Simulation summary

* gaseous ZnCl(NSi2H6), name: chloro(disilylamido)zinc: binary-encounter-Bethe (BEB) theory on G0W0 levels//ωB97X-D3(BJ) (remark: not checked against measurements) electron ionization (EI) cross-section peak energy 72 eV
* hafnium dioxide (Pca21, orthorhombic), nitrogen incorporated on the oxygen sublattice paired with fluorine incorporated on the oxygen sublattice, charge -1, spin 1/2, on the O site with 3 Hf at a mean 2.10 Å and the O site with 4 Hf at a mean 2.18 Å, about C1 symmetry, nucleus: N with 4 Hf at 2.09 to 2.20 Å, part of the defect, 4.64 Å from the atom with the most spin: r2SCAN on HSE06 geometries (remark: this charge is never the stable one; the electron may be partly the host's own; in a test radical the isotropic part was over 25% off the all-electron value) ¹⁴N isotropic hyperfine coupling constant -0.03 MHz, ¹⁴N dipolar HFCC A_dip (A∥ = A_iso + 2A_dip) 0.03 MHz
* single O vacancy near where Al2O3 meets the As-terminated (001) face of In0.5Ga0.5As, 1.3 Å into the amorphous Al2O3 from interface 2, the lower As-terminated (001) face of In0.5Ga0.5As against Al2O3, at a site bonded to 3 Al: r2SCAN (remark: one site in one model; one charge is only metastable; includes a wider rearrangement of the stack; not converged with the cell's size; a lower structure may be missing; the same calculation in HSE06 missed its lab check) thermodynamic charge-state transition energy (+2/+1) from the valence band top of In0.5Ga0.5As 0.81 eV
* a-SiC:H (42 at.% H, Si40C44H60), reaction Si-Si + HBr → Si-Br + H-Si of one molecule with one Si-Si bond, lowest obtained in a survey of bonds of the same type: PBE0-D3(BJ) on r2SCAN+rVV10 geometries (remark: barely checked against measurements; the glass is a bond-switching model; probably about 0.2 eV too low, to judge by coupled cluster on molecules) ΔE‡ (relative to the separated gas molecule and glass) 1.25 eV
* homogeneous gas-phase protolytic reaction between TiH3Br and H2 producing TiH4 and HBr: collision-limit rate theory on ωB97M-V//ωB97X-D3(BJ) (remark: this method missed its lab check on rates; no saddle was found, and the real rate may be far lower) common logarithm of an upper bound on the high-pressure-limit reaction probability per collision at 100 °C -27.2, common logarithm of an upper bound on the high-pressure-limit reaction probability per collision at 200 °C -21.5, common logarithm of an upper bound on the high-pressure-limit reaction probability per collision at 300 °C -17.8, common logarithm of an upper bound on the high-pressure-limit reaction probability per collision at 400 °C -15.2
* HfO2:Sc (Pca2₁, 6.25% cation-site substitution, 1.56% of O sites vacant for charge balance), Hf30Sc2O63 SQS (one configuration), (001) film strained biaxially by 0%, collective polarization reversal with role reversal of polar and spacer layers: r2SCAN (remark: not checked against measurements) energy offset of the reversed-polarization state from the starting state, without dopant migration 11.8 meV per formula unit, switched charge density along c divided by two (Ps) 48.4 μC cm⁻²
* Os2Al3 (I4/mmm, tetragonal), isolated 1.27 nm thick (101) slab, atomic layers: 21, termination: Al on both faces, as-cut spacing to next Al layer: 0.59 Å: PBEsol on rescaled r2SCAN geometries (remark: functionals differ widely on its moments) g(EF), electronic density of states per atom at the Fermi level 0.539 states/(eV atom)
* Bi3SbTe6 (R-3m), N on Te's site, an ordered alloy, on the 6c site with 3 Bi neighbours at a mean 3.07 Å, with the pure elements as reservoirs: r2SCAN+rVV10 with HSE06 band edges (remark: a lower state may be missing; not checked against measurements) formation energy ΔEf with the Fermi level at the center of the bandgap 2.53 eV, thermodynamically stable charge state at EF = E_VBM + Eg/2 -1 e
* adsorbate-free W(110), surface W atom (bonded to 10 W, and to S of the adsorbate; level with the adsorbate-free surface's top heavy atom; one of 2 alike) beside intact adsorbed BuSH, 0.88 nm⁻² coverage: r2SCAN+rVV10 (remark: at best metastable, as a reacted form is lower) shortest W–W bond length 2.70 Å, longest W-W bond distance 3.20 Å, interatomic distance of the W-S bond (substrate to adsorbate) 2.42 Å
* a-InGaZnO (In:Ga:Zn = 2:1:3), O atom (bonded to 1 Ga and 2 Zn; 3.70 Å from the defect) at an O vacancy holding one H (charge -1; as H on metal; the missing O was bonded to 1 In, 1 Ga and 1 Zn; nearest metals Zn at 1.7 Å, Ga at 1.7 Å, In at 2.3 Å, In at 2.8 Å and Zn at 3.2 Å): HSE06 on r2SCAN geometries (remark: such values missed their lab check; a learned potential made the glass; it may ionize in a larger cell; metals trap two of the electrons, and in HSE06 such forms are almost never as stable as charge +1) ¹⁷O quadrupole coupling constant (C_Q) 5.20 MHz
* amorphous InZnO_x (In/Zn = 2/1), In atom (bonded to 6 O; 3.49 Å from the defect) at interstitial H (charge -1; as H on metal; nearest metals Zn at 2.0 Å, In at 2.0 Å, Zn at 2.0 Å, Zn at 2.3 Å and Zn at 3.1 Å): r2SCAN (remark: such values missed their lab check, which had only other elements; a learned potential made the glass; it may ionize in a larger cell; usually not the lowest form at this charge; the sign means little, as η is near 1) indium-115 quadrupolar coupling C_Q -134 MHz, quadrupolar asymmetry 0.94
* distorted cubic TaN(100) without adsorbates, C atom (bonded to 3 H and Si; one of 3 alike) of intact adsorbed SiMe3(OMe), 0.65 nm⁻² coverage: r2SCAN ΔSCF on r2SCAN+rVV10 geometries (remark: its lab check passed, but had no case like this; the thin slab distorts; the surface is metastable, as it has a lower form; the slab is probably too thin, so it may be 0.4 eV off; at best metastable, as a reacted form is lower; a charge-transfer final state, so the main line may lie higher) BE(C 1s) relative to the Fermi edge with single-line experimental calibration 286.17 eV
* amorphous Ru45Mo30N25, melt-quenched, atoms at rest: PBEsol + Kubo-Greenwood (remark: the same calculation in r2SCAN missed its lab check on glasses; a learned potential made the glass) residual (temperature-independent) part of the resistivity 141 μΩ·cm
* nickel disilicide (Fm-3m, cubic), calcium diffusing by the vacancy mechanism, occupying the Si lattice site, associated with a missing Si atom: optB86b-vdW on r2SCAN geometries (remark: not checked against measurements; activation energies built on it missed their lab check) 3D migration barrier 1.81 eV, peak energy of the highest impurity–vacancy exchange step, measured from the most strongly bound impurity–vacancy pair 1.81 eV
* 3C-silicon carbide (F-43m, cubic), copper incorporated on the silicon sublattice, net magnetization 2 μB (q = -1), 1 μB (q = -2): DD-r2SCAN (remark: the spin is unsure) E(-1/-2) - E_VBM 2.13 eV, E_CBM - E(-1/-2) 0.47 eV
* an O vacancy with added S near the interface of amorphous SiO2 on amorphous InGaZnO4, 0.7 Å into the amorphous InGaZnO4 from interface 2: TASK (remark: one site in one model; the glass itself may hold the carrier; the same calculation in HSE06 missed its lab check) (+2/0) charge transition level above the VBM of amorphous InGaZnO4 0.64 eV
* OH-terminated α-cristobalite SiO2(101), 4.9 single SiOH/nm², reaction O-VOCl2* + NH3 → O-VOCl(NH2)* + HCl (co-reactant's ligand exchange; following O-H* + VOCl3 → O-VOCl2* + HCl; the grafted V is bonded to one O of the surface), 1.63 nm² supercell: transition-state theory on HSE06-D3(BJ)//r2SCAN+rVV10 (remark: r2SCAN+rVV10 missed its lab check on barriers; the products lie above the transition state) log10 of the reaction rate per free site in s⁻¹ from the gas at 1 Torr and 100 °C 0.2, log10 of the reaction rate per free site in s⁻¹ from the gas at 1 Torr and 200 °C 0.4, log10 of the reaction rate per free site in s⁻¹ from the gas at 1 Torr and 300 °C 0.6, log10 of the reaction rate per free site in s⁻¹ from the gas at 1 Torr and 400 °C 0.7, log10 of the surface reaction rate constant in s⁻¹, starting from the adsorbed state, at 100 °C 1.3, log10 of the surface reaction rate constant in s⁻¹, starting from the adsorbed state, at 200 °C 3.7
* bare Ni(111), ordered monolayer of the carboxylic acid C12H24O3 (R-COOH → RCOO* + ½ H2, R = 11-hydroxyundecyl), 3.85 molecules per nm², 1 per cell: rev-vdW-DF2 (remark: this kind of calculation missed its lab check) monolayer thickness d between the uppermost atoms of the uncoated substrate and of the molecules, neglecting H 12.9 Å
* α-aluminium oxide, interstitial hydrogen paired with hafnium incorporated on the aluminum sublattice, total magnetic moment 1 μB for q = -1 and 0 μB for q = -2, metastable configuration at q = -1: DD-r2SCAN (remark: such values missed their lab check) vertical photoionization energy for electron emission from charge state -2 3.83 eV, vertical emission energy for radiative capture of a hole by the defect in charge state -2 6.32 eV
* excess W atom in non-crystalline Ru46W28N26, initially placed in the largest voids and relaxed, averaged over sites: r2SCAN (remark: a learned potential made the glass) electrons lost by W at its resting site (Bader analysis) 1.42 e, Bader volume of W at rest 12.7 Å3, magnetic moment of W at its equilibrium site 0 μ_B, dNN of W at its relaxed site 2.01 Å
* gaseous SnMe3(NMe2), name: (dimethylamido)trimethyltin: G0W0@ωB97X-D3(BJ)//ωB97X-D3(BJ) (remark: not checked against measurements) IE of occupied level 2, numbered from the top with degenerate levels merged 10.3 eV, IE of occupied level 3, numbered from the top with degenerate levels merged 10.8 eV, IE of occupied level 4, numbered from the top with degenerate levels merged 12.7 eV, IE of occupied level 5, numbered from the top with degenerate levels merged 13.5 eV, IE of occupied level 6, numbered from the top with degenerate levels merged 13.9 eV, IE of occupied level 7, numbered from the top with degenerate levels merged 14.2 eV
* AlH(CH3)2* → Al(CH3)2* + H* on NiAl(110) (Al/Ni-terminated) with 1.2 nm⁻² of preadsorbed 1,4-diisopropyl-1,4-diazabutadiene, 1.64 nm² cell, iPr-dad: 1,4-diisopropyl-1,4-diazabutadiene: r2SCAN+rVV10//rev-vdW-DF2 (remark: the same calculation in rev-vdW-DF2 missed its lab check on clean surfaces' barriers) forward activation barrier from the adsorbed reactant 0.00 eV, Ea,rev (from separately adsorbed products) 0.23 eV, transition-state energy relative to the gas-phase reactant -2.12 eV
* amorphous GaZnO_x (Ga/Zn = 1/5), O atom (bonded to 1 Ga and 3 Zn; 3.84 Å from the defect) at an O vacancy holding two H (charge +2; as one H on metal and a hydroxyl; the missing O was bonded to 4 Zn; nearest metals Zn at 1.9 Å, Zn at 2.0 Å, Zn at 2.4 Å, Zn at 2.7 Å and Zn at 3.5 Å): r2SCAN (remark: not checked against measurements; a learned potential made the glass; without the cell's charged background, about 0.2 eV higher per unit of positive charge; with the core hole its sign may differ) initial-state ΔBE(O 1s) vs. the O mean in the defect-free film 0.35 eV, initial-state O 1s core-level binding energy shift relative to the same atom in the defect-free structure 0.27 eV
* interfacial Li at coincident Cu(111)/Ru(0001), areal solute density 1/0.72 nm⁻², commensurate 13:12 surface cells, θ = 16.1°, ε(Ru) = -2.7%, -2.7%: r2SCAN (remark: not checked against measurements; an idealized interface, with no sites tried inside the Ru) solute segregation energy to the lowest-energy site from a substitutional site in bulk Cu (negative if bound) -0.15 eV